First-principles data

monoclinic LuZrF7 (P2_1, No. 4) by r²SCAN => abs(CQ) for Zr 10.2 MHz, highest-frequency Zr NQR line 2.72 MHz